Calculated properties

Calculations on the point defect Si(N) in β-trisilicon tetranitride (charge +2, spin 1/2, on the N site with 3 Si at a mean 1.73 Å, about C1 symmetry, nucleus: Si with 3 N at 1.68 to 1.70 Å and 1 Si at 2.33 Å, 2.33 Å from the atom with the most spin) with r2SCAN on HSE06 geometries yield a net spin on the atom (in its Voronoi cell) of 0.147 electrons.
With PBEsol on HSE06 geometries, we obtain for the point defect N(O) in monoclinic hafnium(IV) oxide (charge +2, spin 1/2, on the O site with 3 Hf at a mean 2.08 Å, about C1 symmetry, nucleus: Hf with 7 O at 2.03 to 2.26 Å, 3.09 Å from the atom with the most spin) a net spin on the atom (in its Voronoi cell) of 0.012 electrons.
Calculations on the point defect V(N) in sinoite (disilicon dinitride oxide) (charge -2, spin 1/2, about C1 symmetry, nucleus: Si with 1 O at 1.69 Å, 2 N at 1.77 to 1.80 Å and 1 Si at 2.37 Å, 2.37 Å from the atom with the most spin) with r2SCAN on HSE06 geometries yield a net spin on the atom (in its Voronoi cell) of 0.173 electrons.
Calculations on the point defect V(Ge) in germanium (at the measured lattice, charge -1, spin 1/2, about Cs symmetry, nucleus: Ge with 4 Ge at 2.45 to 2.49 Å, 2.49 Å from the atom with the most spin, mean of 2 alike) with PBEsol on HSE06 geometries (remark: probably depends on the cell's size; sensitive to the k-mesh) yield a net spin on the atom (in its Voronoi cell) of 0.034 electrons.